First-principles data

ZrSi2-type hafnium disilicide, (0 0 1) face, 7.3-Å-thick slab
functional: vdW-DF
remark: doubtful: it includes the strain energy of another functional's geometry
surface energy: 1.33 J/m2

AlPdLi2 (F-43m), (1 1 0) face, 4.3-Å-thick slab
functional: r2SCAN meta-GGA
remark: doubtful: it includes the strain energy of another functional's geometry
surface energy: 0.86 J/m2

TlNa4Cl4Br (R-3m), (11-20) face, 4.1-Å-thick slab
functional: DFT (PBEsol)
surface energy: 0.22 J/m2

ordered Ga0.5Al0.5Sb (P3m1), (11-20) face, 8.8-Å-thick slab
functional: DFT (PBE)
surface energy: 0.43 J/m2